Task: estimate the RPBE + defect scattering theory result for Cl substituting for Al in intermetallic Al₃Hf [I4/mmm] (the 2b Al site, D022 structure) (remark: not checked against measurements).
Answer: direction-averaged residual resistivity per atomic percent in the dilute limit 20.2 μΩ cm per at.%

Q: What does CCSD(T)//ωB97X-D3(BJ) give for the gas-phase dissociative ionization e⁻ + GaMe3(NH3) → GaMe3⁺ + NH3 + 2 e⁻ (remark: not checked against measurements)?
A: The thermochemical threshold at 0 K is 9.36 eV.

Task: estimate the binary-encounter-Bethe (BEB) theory on Hartree-Fock orbitals with an ωB97M-V threshold result for gaseous ScCl2(NCO) (name: dichloro(isocyanato)scandium) (remark: not checked against measurements; Hartree-Fock's electronic state may differ from DFT's).
Answer: electron-impact ionisation rate coefficient for Maxwellian electrons at kT = 2 eV 1.6e-16 m³/s, electron-impact ionisation rate coefficient for Maxwellian electrons at kT = 3 eV 1.8e-15 m³/s, electron-impact ionisation rate coefficient for Maxwellian electrons at kT = 5 eV 1.4e-14 m³/s and electron-impact ionisation rate coefficient for Maxwellian electrons at kT = 10 eV 8.2e-14 m³/s

Task: estimate the ωB97M-V//r2SCAN+rVV10 result for amorphous Si₃N₄ with 4.3 NH₂ and 4.3 NH per nm², with adsorbed CF₃COOH (coverage 0.86 per nm², intact) (remark: not checked against measurements; one small patch, and a learned potential made the glass; the surface is metastable, as it has a lower form; at best metastable, as a reacted form is lower in r2SCAN+rVV10).
Answer: adsorbate binding energy Eb (more negative = stronger binding) -0.95 eV

Q: What does scalar-relativistic PBE0 give for a free pair of neutral lithium and zirconium atoms (lowest electronic state found, relative to the separate atoms) (remark: not checked against measurements)?
A: The interaction potential at an internuclear distance of 0.1 Å is 8292.0 eV, the interaction potential at an internuclear distance of 0.125 Å is 5735.2 eV, the interaction potential at an internuclear distance of 0.15 Å is 4149.2 eV, the interaction potential at an internuclear distance of 0.2 Å is 2405.8 eV, the interaction potential at an internuclear distance of 0.25 Å is 1553.2 eV and the interaction potential at an internuclear distance of 0.3 Å is 1075.6 eV.

Task: estimate the hybrid DFT (HSE06) result for H in an interstitial position adjacent to an O self-interstitial in bixbyite diindium trioxide [Ia3̄] (charge 0, spin 1/2, about C1 symmetry, nucleus: O with 4 In at 2.16 to 2.22 Å, 2.52 Å from the atom with the most spin) (remark: this charge is never the stable one).
Answer: net p-electron spin within the atom's projector augmented-wave sphere 0.085 electrons

Q: What does DFT (r2SCAN) give for a self-supporting film (orientation (111), thickness 1.07 nm) of nickel monoaluminide [Pm3̄m] (13 atomic layers, both faces Al-terminated, with 7.1 N atoms/nm² adsorbed in an ordered layer on the top face, 300 K, current along [10-1], by projection on atomic spheres)?
A: The relative contribution of atomic layer 6 from the top (nickel) to the ballistic conductance is 14.3 %, the relative contribution of atomic layer 7 from the top (aluminum) to the ballistic conductance is 1.4 %, the relative contribution of atomic layer 8 from the top (nickel) to the ballistic conductance is 16.8 %, the relative contribution of atomic layer 9 from the top (aluminum) to the ballistic conductance is 1.2 %, the relative contribution of atomic layer 10 from the top (nickel) to the ballistic conductance is 14.9 % and the relative contribution of atomic layer 11 from the top (aluminum) to the ballistic conductance is 1.5 %.

Q: What does PW6B95-D3(BJ)//ωB97X-D3(BJ) give for the reactant complex (RC) for ScCl₃ + (CH₃)₂NNH₂ → Sc(CH₃N(CH₃)NH)Cl₂ + HCl (protolysis, gas phase) (singlet) (remark: not checked against measurements)?
A: The H_rel (298 K, separated reactants as zero) is -175.3 kJ mol⁻¹.

Task: estimate the DFT-PBEsol result for La-doped wurtzite AlN with La on 8.33% of cation sites ((0001) film at +3% biaxial strain, one quasi-random Al44La4N48 cell) (remark: the same calculation in r2SCAN+rVV10 missed its lab check).
Answer: ion-clamped dielectric constant perpendicular to c 5.18 and optical dielectric constant along the c-axis 5.31

Task: estimate the LAK on r2SCAN geometries result for an O atom (bonded to 1 In, 1 Ga and 2 Zn; 3.82 Å from the defect) at interstitial H (charge +1; as a hydroxyl; nearest metals Zn at 2.5 Å, Ga at 2.5 Å, In at 2.6 Å, Zn at 2.6 Å and In at 2.9 Å) in glassy InGaZnO₄ (remark: such values missed their lab check; a learned potential made the glass; includes a lasting rearrangement of the glass).
Answer: C_Q(¹⁷O) 4.12 MHz

Task: estimate the HSE06 + Boltzmann transport with a constant relaxation time result for the niobium rhodium phosphide NbRhP [Pnma] (r2SCAN structure, axes b < a < c) (remark: the same calculation in r2SCAN missed its lab check on Hall coefficients for a constant mean free path; a component's sign depends on the scattering that is assumed).
Answer: ordinary low-field Hall coefficient RH for B ∥ a at 295 K (negative for electrons) 0.343 ×10⁻¹⁰ m³/C, ordinary RH (B ∥ b, B → 0, 295 K) -3.12 ×10⁻¹⁰ m³/C, ordinary Hall resistivity per unit field ρH/B at 295 K for weak B along c (negative for electron-like conduction) 0.225 ×10⁻¹⁰ m³/C and ordinary Hall coefficient R0 in the weak-field limit at 295 K, averaged over directions (negative for electron-like carriers) -0.849 ×10⁻¹⁰ m³/C

Q: What does DFT-PBEsol give for the Σ19 (532)[1̄11] symmetric tilt grain boundary in fcc Al (remark: not checked against measurements)?
A: The work of separation per unit area is 1.72 J/m².

Task: estimate the transition-state theory on r2SCAN+rVV10 result for MoCl5 adsorbed on a full inhibitor layer of aniline (bound by aniline → C6H6N* + ½ H2; 1.9 per nm²), less one molecule per cell, on bare Ru(0001) (1.57 nm² cell) (remark: not checked against measurements; with estimated vibrations).
Answer: Arrhenius Ea for molecular desorption at 400 °C 6.11 eV, lg(A/s⁻¹) for desorption of the undissociated molecule, T = 400 °C 18.6, log10[k_des,mol (s⁻¹)] at 250 °C -40.3, log10[k_des,mol (s⁻¹)] at 400 °C -27.1 and log10[k_des,mol (s⁻¹)] at 550 °C -18.8

Task: estimate the DFT (r2SCAN) result for S at the Σ7 twist grain boundary on the (111) plane of fcc Cu (substituting on the most compressed Cu site, one solute atom per 1.16 nm²) (remark: this method missed its lab check).
Answer: segregation energy from substitutional solution in bulk copper (negative when the solute is bound) -0.02 eV

Q: What does HSE06 on r2SCAN+rVV10 geometries give for polar orthorhombic (Pca21) Hf0.5Zr0.5O2 with Ce on 3.12% of the cation sites (stress-free, one quasi-random Zr16Hf15CeO64 cell, lowest unconstrained path found for polarization reversal in 32 formula units) (remark: not checked against measurements; its saddle is one of uniform reversal)?
A: The polarization switching barrier is 51.9 meV per formula unit.

Q: What does transition-state theory on CCSD(T)//ωB97M-V give for the gas-phase reaction Mo(O)HBr3 → MoOBr2 + HBr (remark: not checked against measurements; the products need a change of spin)?
A: The log10 of the high-pressure-limit unimolecular rate constant k∞ in s⁻¹ at 200 °C is 4.2, the log10 of the high-pressure-limit unimolecular rate constant k∞ in s⁻¹ at 300 °C is 5.9 and the log10 of the high-pressure-limit unimolecular rate constant k∞ in s⁻¹ at 400 °C is 7.1.